First-principles data

## zinc indium gallium oxide ZnInGaO$_{4}$ (space group R3m), $\mathrm{Na_{Ga}}$, ordered model, charge -2
PBEsol results
remark: its small supercell probably lowers the symmetry
d_Na–O (3 nearest O): 2.13 angstrom
spring constant along the Na–O axis for each of the 3 nearest O atoms: 4.4 eV/Å²
interatomic distance r(Na–O) to the 4th closest O atom: 2.17 angstrom
k$_{stretch}$(Na–O) for the 4th nearest O: 3.3 eV/Å²
interatomic distance r(Na–O) to the 5th closest O atom: 2.28 angstrom
k$_{stretch}$(Na–O) for the 5th nearest O: 1.8 eV/Å²

## MoCl$_{4}$ + Al → MoCl$_{3}$ + AlCl reaction with all species adsorbed on Mo(110)
rev-vdW-DF2 results
remark: the saddle is only one stage's, and another may be higher; DFT didn't follow the whole path
Mo–Cl distance in the transition state, breaking bond: 2.44 angstrom
Cl-Al separation at the saddle point for the nascent bond: 2.87 angstrom
ν‡ (magnitude of the imaginary frequency, fixed slab): 81 cm^-1
net atomic Bader charges summed over the adsorbate in the transition state: -1.08 e
zero-point energy contribution to the forward activation barrier: -0.02 eV

## attack of HF$_{2}$⁻, accompanied by NH$_{4}$⁺, that cleaves the Si–O bond of Si(OSiH$_{3}$)(OH)$_{2}$-OSiH$_{3}$ (a molecular model of SiO$_{2}$) in water, 3 further explicit waters, etchant at 1 mol/L, its parts already together, associative path
LC-ωPBE-D3(BJ)/SMD//B3LYP-D4 results
remark: this method missed its lab check; the change with temperature is unreliable
common logarithm of the transition-state theory (TST) rate per bond per second with 1 molar pre-associated etchant at 80 °C: 2.2

## hydroxylated monoclinic ZrO2(-111), with 4.5 bridging OH per nm², reaction EtOH → OEt* + H* (by O-H scission; EtOH = ethanol), 1.33 nm² cell, gas at 10 Pa
transition-state theory on r2SCAN+rVV10 results
remark: this method missed its lab check on sticking probabilities; a lower path may exist; includes a rearrangement of the surface; the product can fall back, so it assumes a further step that takes 1 s; with estimated vibrations
log10 of the site-normalised net rate (s⁻¹) at 150 °C, parallel reactions not considered: -4.5
log10 of the site-normalised net rate (s⁻¹) at 250 °C, parallel reactions not considered: -3.9
log10 of the site-normalised net rate (s⁻¹) at 350 °C, parallel reactions not considered: -5.0
log10 of the site-normalised net rate (s⁻¹) at 450 °C, parallel reactions not considered: -6.0